First-principles data

N substituting for O, with H added, near the a-SiO₂/a-InGaZnO₄ interface, 1.1 Å into the amorphous InGaZnO4 from interface 2
functional: HSE06
remark: one site in one model; includes a wider rearrangement of the stack; an unsure charge correction; the passivant doesn't stay bonded at the defect; not checked against measurements
binding energy Eb referenced to an isolated H atom, positive for a bound state, for the Fermi level at the valence band maximum of amorphous InGaZnO₄: 4.51 eV
H binding energy with EF at midgap of a-InGaZnO₄ (free-atom reference, positive = bound): 3.20 eV

monoclinic HfO2 (space group P21/c), Nb on Hf's site next to a vacancy of O, charge -3, spin 1, on the O site with 3 Hf at a mean 2.08 Å, about C1 symmetry, nucleus: O with 2 Hf at 1.98 to 2.05 Å and 1 Nb at 2.17 Å, 2.17 Å from the atom with the most spin
functional: HSE06
remark: the ground state is unsure
¹⁷O HFC principal value Aii (lowest in magnitude): 1.28 MHz
¹⁷O A-tensor eigenvalue of intermediate magnitude: 3.00 MHz
largest-magnitude principal value of the ¹⁷O hyperfine tensor: 5.10 MHz
A_iso^core(¹⁷O): 0.52 MHz

ferroelectric orthorhombic (Pca2_1) Hf₀.₅Zr₀.₅O₂(001) sandwiched between RuAl(110) electrodes under short-circuit conditions, 8 cation planes thick, ordered alloy, CsCl-type RuAl strained to fit the film, abrupt single-domain model, polarization counted from cubic fluorite, with 1 O removed for each outermost cation at its top interface, polarized toward the top interface
functional: TASK on r2SCAN+rVV10 geometries
remark: not checked against measurements
through-thickness electric field in the film (positive along P, negative against it): -7.1 MV/cm

unsupported 6-cation-layer ZrO₂ (101) slab cleaved from the tetragonal P42/nmc phase, indexed on a 3.6 × 3.6 × 5.2 Å cell, with 2 H2O taken up on each face, doped with 2 Gd for Zr and 1 O vacancy per 45 Å² cell, dopants in the second cation layer
functional: r2SCAN on r2SCAN+rVV10 geometries
remark: not checked against measurements; includes a lasting rearrangement of the host
solution energy E_sol referenced to C-type Gd₂O₃ and monoclinic ZrO₂: -0.309 eV per Gd

bixbyite O₃Y₂, F–Si complex (F_O–Si_Y), charge +2, C1 symmetry, local vibrational mode: the 3rd highest of 4, mainly a stretch of O-Si
functional: PBEsol at r2SCAN's lattice
remark: its lab check passed, but had no case like this
harmonic vibrational frequency: 726 cm⁻¹

F diffusion along the Σ11 (113)[1-10] symmetric tilt grain boundary in bcc W
functional: r²SCAN
remark: this method missed its lab check
segregation energy from the W lattice interior, most stable bulk site as reference (negative = stable segregation): -3.56 eV

free-standing (001) slab of antipolar orthorhombic (Pbca) HfO₂ with 6 cation layers, indexed on a 10.0 × 5.2 × 5.0 Å cell, bare, doped with 1 Si for Hf per 52 Å² cell, dopants in the outermost cation layer
functional: r2SCAN on r2SCAN+rVV10 geometries
remark: the same calculation in r2SCAN+rVV10 missed its lab check
seg. energy vs. mid-slab position (negative = favourable): -2.417 eV per Si

amorphous SiO2 with 4.1 OH per nm², gain peak (mostly the O-H stretch of hydrogen-bonded OH bonded to Si; the lower in wavenumber of 2 such) in the infrared difference spectrum (after less before, reacting groups only, field normal to the surface, 20 cm-1 line width) of the step O-H* + Si(nPr)(OMe)3 → O-Si(OMe)3* + C3H8, 1.5 nm² cell
functional: r2SCAN+rVV10
remark: such values missed their lab check in r2SCAN+rVV10; one small patch, and a learned potential made the glass; the product may have lower forms
harmonic frequency: 3368 cm⁻¹

the gas-phase oxidative addition RhCl3 + H2S → RhH(SH)Cl3
functional: ωB97X-D3(BJ)
remark: a ground state's spin is unsure
entropy of activation along the spin-triplet route from free reactants at 298 K (1 bar standard state): -140.9 J/(mol K)
zero-point energy contribution to the activation enthalpy relative to the separated reactants on the triplet pathway: 2.2 kJ/mol

Zr_Ge-doped rutile-type GeO₂ (P42/mnm) at 2.08% Ge-site occupancy (7.5×10^20 cm^-3), periodic array of neutral dopants, at the undoped r2SCAN lattice, no spin-orbit coupling
functional: TASK on r2SCAN geometries
remark: not checked against measurements
rms electron–impurity matrix element times supercell volume at momentum transfer 0.62 Å⁻¹, 1.07 eV from the band edge: 9 eV Å³

ordered Hf₀.₅Zr₀.₅O₂ (space group Pc), native O interstitial, net spin 0 μB at charge +2 and 1 μB at charge +1, in a metastable form at charge +1
functional: r²SCAN
remark: one charge is never the lowest (negative U); the carrier changes its orbital on the way; the host also self-traps holes; from an extrapolated curve; such barriers missed their lab check, and real ones can be far lower
classical activation energy for hole capture at charge +1, from the CC diagram: 0.67 eV
Marcus hole-capture barrier, q = +1: 0.75 eV

gas-phase dissociation InCl(NMe3)⁻ → In(NMe3)⁻ (as loosely held pieces) + Cl
functional: ωB97M-V//ωB97X-D3(BJ)
remark: not checked against measurements
ΔE_diss(0 K): 4.74 eV

CH2OH adsorbed on Ir(111) precovered with 1.9 hfac per nm², 1.61 nm² cell, hfac: hexafluoroacetylacetonate
functional: r2SCAN+rVV10//rev-vdW-DF2
remark: the same calculation in rev-vdW-DF2 missed its lab check on clean surfaces
formation energy relative to CH₄(g), H₂O(g) and H₂(g): 0.63 eV

a-In–Ga–Zn–O with cation ratio In:Ga:Zn = 1:4:1, In atom (bonded to 5 O; 3.48 Å from the defect) at an O vacancy holding one H (charge +1; as H on metal; the missing O was bonded to 1 In and 2 Ga; nearest metals Ga at 2.1 Å, In at 2.5 Å, Ga at 2.6 Å, Ga at 3.2 Å and Ga at 3.4 Å)
functional: LAK on r2SCAN geometries
remark: such values missed their lab check, which had only other elements; a learned potential made the glass
QCC C_Q for In-115: -157 MHz

gaseous CuHF, name: fluorohydridocopper
functional: G0W0@ωB97X-D3(BJ)//ωB97X-D3(BJ)
remark: not checked against measurements
vertical ionization energy from occupied level 1 (counted from the HOMO, degenerate levels as one): 12.3 eV
vertical ionization energy from occupied level 2 (counted from the HOMO, degenerate levels as one): 12.4 eV
vertical ionization energy from occupied level 3 (counted from the HOMO, degenerate levels as one): 12.9 eV
vertical ionization energy from occupied level 4 (counted from the HOMO, degenerate levels as one): 13.5 eV
vertical ionization energy from occupied level 5 (counted from the HOMO, degenerate levels as one): 14.2 eV
vertical ionization energy from occupied level 6 (counted from the HOMO, degenerate levels as one): 15.0 eV

Ti(OiPr)4 adsorbed on Ge(100)-(2×1), with one OH and one H on each dimer, and every OH on the same side of the row, coverage 0.39 per nm², intact
functional: RPBE-D3//r2SCAN+rVV10
remark: not checked against measurements; at best metastable, as a reacted form is lower in r2SCAN+rVV10
ΔE_ads (negative means binding): -0.97 eV

Al/H co-substituted polar orthorhombic HfO₂, Al at 3.12% of the cation sublattice and H at 1.56% of the anion sublattice, stress-free, one quasi-random Hf31AlO63H cell, lowest unconstrained path found for polarization reversal in 32 formula units
functional: PBEsol
remark: not checked against measurements
transition-state energy for polarization switching, relative to the initial polar state: 63.4 meV per formula unit

reaction Mo(cyclo[CCHCHCHCH])* → Mo* + cyclo[CCHCHCHCH]* on Mo/Si-terminated tetragonal MoSi2(110)
functional: harmonic transition-state theory on RPBE//rev-vdW-DF2
remark: DFT didn't follow the whole path
log₁₀ of the forward rate constant kf (s⁻¹) at 200 °C: -11.9
log₁₀ of the forward rate constant kf (s⁻¹) at 300 °C: -7.7
log₁₀ of the forward rate constant kf (s⁻¹) at 400 °C: -4.7
log10 of the reverse reaction rate per site in s⁻¹ at unit coverages and 300 °C: 7.3

BSG dielectric containing four boron atoms per 15 silicon atoms (represented by Si₃₀B₈O₇₂), reaction B-O + HCl → B-Cl + H-O of one molecule with one B-O bond, at one 1.37 Å bond picked as typical, with the attacked B bonded to 3 O, and the leaving O to 1 B and 1 Si at an angle of 131° to the bond
functional: rev-vdW-DF2 on r2SCAN+rVV10 geometries
remark: barely checked against measurements; the glass is a bond-switching model; probably about 0.2 eV too low, to judge by coupled cluster on molecules; the highest of 2 saddles
energy of the transition state with respect to the separated reactants (free molecule and glass): 0.89 eV
ΔE‡ relative to the molecule's lowest minimum beside the bond: 1.00 eV

interstitial H in amorphous In-Sn-Zn oxide (In:Sn:Zn = 3:1:2), mean over samples
functional: HSE06 (relaxed in HSE06)
remark: a learned potential made the glass; not checked against measurements; the RPA puts such levels lower in energy; some of its traps are shallow in r2SCAN, and may ionise in a larger cell
E_CBM − ε(+1/-1), each charge state in its own ground-state site: -0.72 eV

surface-hydroxylated m-ZrO₂(-111) (4.5 OH_br/nm²), surface Zr atom (bonded to 6 O, and to N of the adsorbate; 1.4 Å below the adsorbate-free surface's top heavy atom; one of 2 alike) beside intact adsorbed Ti(NMe2)4, coverage 0.75 per nm²
functional: r2SCAN+rVV10
remark: a bond of the surface opens
Zr-O bond length (min): 2.02 Å
largest bonded Zr–O distance: 2.36 Å
bond length between surface Zr and adsorbate N: 2.38 Å

SiBr₃CH₃* → SiBr₃* + CH₃* on the Si/Ti-terminated C54-TiSi₂(131) surface, indexed with a < b < c
functional: RPBE//rev-vdW-DF2
remark: not checked against measurements
energy change of the surface reaction, each species adsorbed on its own: -0.80 eV

heavily zinc-doped SiGe (F-43m, 1.5×10²¹ dopant atoms/cm³ on 6.25% of the silicon sites), ordered alloy, periodic array of neutral dopants, at the undoped r2SCAN lattice, no spin-orbit coupling
functional: HSE06 on r2SCAN geometries
remark: not checked against measurements
free-hole-to-acceptor ratio p/NA: 2
calculated undoped band-gap energy Eg0: 1.091 eV

bixbyite In₂O₃, Mg–Mg complex (Mg_In–Mg_In), in its lowest form at each charge
functional: HSE06
remark: the pair may not be bound; not checked against measurements
lowest diagonal component of the elastic dipole tensor in its principal axes, for charge state -2 and a Fermi level at the valence band edge (positive if it swells the crystal): -7.3 eV
elastic dipole tensor, middle principal component, q = -2, EF at VBM, positive if the defect expands the lattice: -6.4 eV
highest elastic dipole principal value for the defect with charge -2, Fermi level at the top of the valence band (expansion positive): -6.1 eV